Simulation summary

Q: What does r2SCAN give for Si on C's site next to vanadium (V, which isn't a vacancy) on Si's site in 4H-SiC in P63mc (4H polytype, charge +3, on the C site with 4 Si at 1.88 to 1.90 Å, atom: Si with 3 C at 1.83 to 1.94 Å and 1 V at 2.33 Å, 2.0 Å from the defect)?
A: The Si Bader charge q (ground state) is 2.09 e and the defect-induced change in the Bader charge on silicon is -0.65 e.